At the r²SCAN+rVV10//rev-vdW-DF2 level, the transfer of one hydrogen atom from HCOOH* to the surface, leaving COOH*, on Ru(0001) initially covered with 1.3 EtCp groups/nm² (simulation cell of 1.59 nm² in the surface plane) (remark: the same calculation in rev-vdW-DF2 missed its lab check on clean surfaces' barriers; the top lies below the separated reactants or products) shows a forward activation barrier from the adsorbed reactant of -0.02 eV and a reverse barrier referenced to the products adsorbed separately of 1.08 eV.